Computed values

Task: estimate the r2SCAN+rVV10 result for the reaction O-Ni(C5H5)* + H2S → O-Ni(SH)* + CpH (co-reactant's ligand exchange; following O-H* + NiCp2 → O-Ni(C5H5)* + CpH; the grafted Ni is bonded to one O of the surface) on silanol-terminated SiO2(101) in the α-cristobalite structure, αOH = 4.9 OH/nm² (single silanols only) (lateral cell area of 1.63 nm²).
Answer: length of the new Ni-S bond in the product 2.14 Å